DFT results

orthorhombic PtYSi [Pnma], Zr_{Y}, on 1 of 8 sublattice sites by r2SCAN meta-GGA -> lattice constant a 6.978 angstrom, cell length b 4.263 angstrom, length of lattice vector c 7.412 angstrom, average of the 16 shortest interatomic distances from the doping site 3.175 angstrom, relative change in volume per atom -1.304 %
(100) monoclinic AuIrTi surface [C2/m], t_film = 13.1 Å by r2SCAN+SOC -> D(E) averaged from about 0.2 eV below to about 0.2 eV above EF 0.756 states/eV per atom